{"compound": "intermetallic AuAl", "space_group": "P21/m, No. 11", "system": "stoichiometric, monoclinic cell with β = 92°", "method": "r²SCAN + transition-state theory with r²SCAN vibrations", "remark": "this method missed its lab check on diffusion in compounds; a lower path may exist", "Arrhenius activation energy at 300 °C of the net-transport (not tracer) diffusivity of Au (along b) [eV]": 1.66, "log10 of the net-transport (not tracer) diffusivity of Au in cm²/s at 100 °C (along b)": -24.2, "log10 of the net-transport (not tracer) diffusivity of Au in cm²/s at 300 °C (along b)": -16.4, "log10 of the net-transport (not tracer) diffusivity of Au in cm²/s at 400 °C (along b)": -14.2, "prefactor of the net-transport (not tracer) diffusivity of Au (along b) [cm²/s]": 0.02, "activation volume of the net-transport (not tracer) diffusivity of Au (along b) [atomic volumes]": 0.86}
{"compound": "alpha-quartz SiO2", "space_group": "P3221, No. 154", "system": "B_Si-Mg_Si pair, charge 0, spin 1/2, about C1 symmetry, nucleus: O with 1 O at 1.33 Å and 1 Si at 1.72 Å, 1.33 Å from the atom with the most spin", "method": "PBEsol on HSE06 geometries", "isotropic ¹⁷O hyperfine coupling a [MHz]": -12.8, "axial ¹⁷O hyperfine coupling b (A∥ = a + 2b) [MHz]": -60.9, "quadrupole coupling eQVzz/h of ¹⁷O [MHz]": -12.8, "net spin on the atom (in its Voronoi cell) [electrons]": 0.348}
{"compound": "low-density non-crystalline InGaZnO4 (mass density 5.24 g/cm³)", "system": "Zn atom (bonded to 5 O; 3.09 Å from the defect) at interstitial H (charge -1; as a hydroxyl; nearest metals Zn at 2.7 Å, In at 2.8 Å, Ga at 2.8 Å, In at 3.0 Å and Zn at 3.1 Å)", "method": "LAK on r²SCAN geometries", "remark": "such values missed their lab check; a learned potential made the glass; metals trap two of the electrons, and in HSE06 such forms are almost never as stable as charge +1; includes a lasting rearrangement of the glass", "quadrupole coupling C_Q of ⁶⁷Zn [MHz]": 22.7}
{"compound": "aqueous cleavage of the B-O bond of [BF3-OH]⁻ by HF with H3O⁺", "system": "extra explicit H2O: 3, etchant: 1 mol/L, preassociated, pathway: direct, no adduct", "method": "PBE0-D3(BJ)/SMD//B3LYP-D4", "remark": "this method missed its lab check", "Gibbs energy barrier at 25 °C (largest rise from the reactants or any minimum reached first) [kJ/mol]": 89.2, "log10 of the Eyring rate per bond in s⁻¹ (25 °C, 1 mol/L of preassociated etchant)": -2.8}
{"compound": "intermetallic NiAl", "space_group": "Pm-3m, No. 221", "system": "suspended (100)-oriented film, 1.29 nm in thickness,, 9-atomic-layer slab, Al termination on both surfaces, ordered N overlayer adsorbed on the upper one at a coverage of 6.1 atoms/nm²", "method": "RPBE on rescaled r²SCAN geometries", "remark": "this method missed its lab check on elements' work functions", "work function (mean of the top and bottom faces) [eV]": 3.89}
{"compound": "bare C54-TiSi2(001)", "system": "C atom (in C3H9Si; bonded to 3 H and Si; one of 2 alike) of reacted SiMe3Cl (split into C3H9Si (on Si and Ti) and Cl (on Ti)), coverage 0.64 per nm²", "method": "r²SCAN+rVV10", "remark": "the thin slab distorts; the surface is metastable, as it has a lower form; other products may be lower", "bond length C-H [Å]": 1.09, "bond length C-Si [Å]": 1.88, "height above the adsorbate-free surface's top heavy atom [Å]": 3.3}
{"compound": "unsupported 6-cation-layer HfO2 (001) slab cleaved from the monoclinic P21/c phase", "system": "each surface carrying 1 added H2O per 26 Å²", "method": "HSE06 on r²SCAN+rVV10 geometries", "remark": "not checked against measurements; sensitive to the arrangement of H", "magnitude of the difference between its faces' vacuum levels [eV]": 0.00, "change in ionisation energy from the bare film (from the bulk band edge, mean of both faces) [eV]": -0.66}
{"compound": "gaseous tetramethylsilane (SiMe4)", "system": "C atom (bonded to 3 H and Si; one of 4 alike), isolated molecule", "method": "r²SCAN+rVV10", "bond length C-H [Å]": 1.09, "bond length C-Si [Å]": 1.87}
{"compound": "gas-phase oxidative addition IrCp(CO) + SiH2Cl2 → Ir(SiH2Cl)CpCl(CO)", "method": "ωB97M-V//ωB97X-D3(BJ)", "remark": "this method missed its lab check on transition metals' reaction enthalpies; strong spin-orbit coupling is left out", "reaction enthalpy at 298 K [kJ/mol]": -217.2, "Gibbs energy of reaction at 100 °C and 1 bar [kJ/mol]": -147.0, "Gibbs energy of reaction at 200 °C and 1 bar [kJ/mol]": -127.4, "Gibbs energy of reaction at 300 °C and 1 bar [kJ/mol]": -107.9, "Gibbs energy of reaction at 400 °C and 1 bar [kJ/mol]": -88.5}
{"compound": "amorphous Al2O3 with 7.2×10¹⁴ OH/cm²", "system": "reaction O-[C4H12NSi]* + Hf(NMe2)4 → O-Hf(NMe2)3* + [C4H12NSi]NMe2 (Hf(NMe2)4 = tetrakis(dimethylamido)hafnium) at a full inhibitor layer of bis(dimethylamino)dimethylsilane (bound by SiMe2(NMe2)2 + H* → SiC4H12N* + C2H7N; 1.8 per nm²), supercell area of 1.11 nm²", "method": "rev-vdW-DF2//r²SCAN+rVV10", "remark": "not checked against measurements; from a constrained structure, not a true saddle; one patch of a glass that a learned potential made; the slab has a lower form", "transition-state energy (relative to the separated reactants) [eV]": 1.72, "activation barrier (from the adsorbed state) [eV]": 2.27}
{"compound": "substitutional O at the Si site 4.4 Å below the Co/Si-terminated CoSi(100) surface", "system": "O does not stay on-site when relaxed", "method": "r²SCAN+rVV10 on rescaled rev-vdW-DF2 geometries", "remark": "the same calculation in rev-vdW-DF2 missed its lab check on pure metals; the slab may have a lower magnetic state; the clean slab may be magnetic", "substitution energy (O taken from gaseous H2O minus H2, Si returned to solid Si) [eV]": 4.12}
{"compound": "LaB6 (lanthanum boride)", "space_group": "Pm-3m, No. 221", "system": "DFT-r2SCAN optimised crystal structure", "method": "HSE06 + Boltzmann transport with a constant mean free path", "remark": "the same calculation in r2SCAN missed its lab check", "apparent carrier density from the size of the mean Hall coefficient at 295 K [×10²² cm⁻³]": 1.44, "Hall mobility at 295 K per nm of mean free path [cm²/(V s)]": 2.85}
{"compound": "diamond cubic Si", "system": "V_Si-Li_i pair, charge +1, spin 1, about Cs symmetry, nucleus: Si with 4 Si at 2.35 to 2.36 Å, 3.65 Å from the atom with the most spin, mean of 2 alike", "method": "HSE06 hybrid DFT", "remark": "the isotropic part lacks core polarization", "principal ²⁹Si hyperfine value (smallest in size) [MHz]": -5.92, "principal ²⁹Si hyperfine value (middle in size) [MHz]": -6.16, "principal ²⁹Si hyperfine value (largest in size) [MHz]": -13.0}
{"compound": "polar Pca2₁ phase of HfO2 with 3.12 cat.% La and F on 1.56% of anion sites", "system": "fully relaxed, single Hf31LaO63F SQS", "method": "r²SCAN+rVV10", "effective coordination number of La": 6.8, "mean bond length of La [Å]": 2.355, "effective coordination number of Hf": 6.8, "mean bond length of Hf [Å]": 2.133, "effective coordination number of O": 3.4, "mean bond length of O [Å]": 2.135}
{"compound": "non-crystalline In–Ga–Zn oxide with [In]:[Ga]:[Zn] = 1:3:2", "system": "Ga atom (bonded to 4 O; 2.62 Å from the defect) at interstitial H (charge -1; as H on metal; nearest metals Ga at 1.6 Å, Zn at 2.0 Å, Ga at 2.6 Å, Ga at 2.9 Å and Ga at 3.0 Å)", "method": "r2SCAN meta-GGA", "remark": "not checked against measurements; a learned potential made the glass; usually not the lowest form at this charge; without the cell's charged background, about 0.2 eV higher per unit of positive charge; with the core hole its sign may differ", "initial-state Ga 1s binding-energy shift (relative to its element's mean in the defect-free film) [eV]": -0.04, "initial-state Ga 1s binding-energy shift (relative to the same atom without the defect) [eV]": 0.09}
{"compound": "Ru on Ta's site in amorphous Ta2N", "system": "mean over sites", "method": "RPBE on r²SCAN geometries", "remark": "not checked against measurements; a learned potential made the glass; sites were chosen for an easy hop of the host's atom", "barrier to hop into a neighbouring Ta vacancy [eV]": 0.40}